Computed values

With r²SCAN, we obtain for neutral Ge on the Sn site (Ge_Sn) in SnGe₅Si₂ in Pm (32-atom cell, from the pure elements) a formation enthalpy of -0.4 eV.

With HSE, we obtain for a neutral missing Se atom (v_Se) (next to 1 Pt and 2 Sn) in a sheet of TiSn₂Pt₂Se₁₀ (titanium tin platinum selenide) (30-atom cell) a calculated largest energy gap near the Fermi level of 0.876 eV and a calculated energy gap between occupied and unoccupied states of 0.000 eV.

With PET-OMat-S (machine-learned potential), we obtain for the Sr-Nb-Ir compound SrNbIr in P4/nmm an E_f of -0.3 eV per atom.

With HSE, we obtain for a (112̄0)-oriented surface of RbAgF₂ (rubidium silver fluoride) in R3̄m (12.3 Å film) an electron affinity χ of 1.8 eV.

Calculations on Ca2Pt3Cu in R-3m with GGA-PBEsol yield a near-Fermi-level density of states (DOS, window half-width ≈ 0.4 eV) of 0.504 states/eV per atom.

With GGA-PBEsol, we obtain for the (010) surface of WCrO4 in Cmmm (6.7 Å film) (remark: not the ground state) a net spin moment of 0.6 Bohr magnetons per atom.

Calculations on the Ba-Ir-Ga compound BaIrGa₂ in P6₃/mmc with AM05 yield a near-Fermi-level density of states (DOS, window half-width ≈ 0.4 eV) of 0.698 states/eV per atom.

With r²SCAN, we obtain for Ga on the In site (Ga_In) in Hf-Pd-In compound HfPdIn₂ in P4/mmm (1 in 16) a near-Fermi-level density of states (DOS, window half-width ≈ 0.4 eV) of 0.381 states/eV per atom.

Calculations on Ti on the U site (Ti_U) in LiCaUF₈ (lithium calcium uranium fluoride) in I4̄ (1 in 4) with GGA-PBEsol (remark: doubtful) yield a substitution energy E_sub of 2.4 eV.

With HSE, we obtain for CsClF₂ in Pnnm an E_f of -1.7 eV per atom.

With HSE, we obtain for YAu2Ga2 in P4/nmm (remark: doubtful: it includes the strain energy of another functional's geometry) an E_f of -0.7 eV per atom.

Calculations on a neutral missing Ti atom (v_Ti) (14-fold site) in Ti₆Al₂P (titanium aluminum phosphide) in P6̄2m (54-atom cell, from the pure elements) with optB86b-vdW (remark: doubtful: it includes the strain energy of another functional's geometry) yield a formation enthalpy of 2.8 eV.

Calculations on a neutral missing N atom (v_N) (site 6 of 6) in GaAl₃N₃P in Cm (32-atom cell, from the pure elements) with r2SCAN+D4 yield a formation enthalpy of 5.3 eV.

Calculations on a (100)-oriented surface of SrTiN₂ (strontium titanium nitride) in P4/nmm (13.5 Å film) with GGA-PBEsol yield an electron affinity χ of 2.4 eV.

With HSE, we obtain for Ge substituting for Sn in In3Sn in P4/mmm (1 in 8) a near-Fermi-level density of states (DOS, window half-width ≈ 0.4 eV) of 0.435 states/eV per atom.

Calculations on Al on the Zn site (Al_Zn) in Zn₂TiO₄ (zinc titanium oxide) in Fd3̄m (1 in 8) with r²SCAN yield a cell parameter a of 8.407 Å, a ⟨d_NN⟩ (dopant site, 6-fold coordination) of 1.935 Å and a relative change in mean atomic volume of -1.005 %.